Calculated properties

crystal & case & method & remark & result \\
\hline
atomic O adlayer on Al-terminated Ni$_{2}$Al$_{3}$(10$\bar{1}$1) & slab area 1.21 × 10⁻¹⁴ cm² per cell & optB88-vdW//rev-vdW-DF2 & not checked against measurements; the surface itself rearranges; lies above a mixture of thinner and denser layers in rev-vdW-DF2; may be far too high, as forms that rebuild the surface were set aside & adlayer formation energy per adsorbate at 14.1/nm², with gas-phase O$_{2}$ as the reference state -4.53 eV \\
adlayer of acac on Al/Cu-terminated θ-CuAl2(101) & 1.88 nm² cell, acac: acetylacetonate & rev-vdW-DF2 & not checked against measurements; the surface itself rearranges & adlayer energy of formation normalized per adsorbate, 4.3 adsorbates per nm², reference gases CH$_{4}$, H$_{2}$O and H$_{2}$ 4.17 eV \\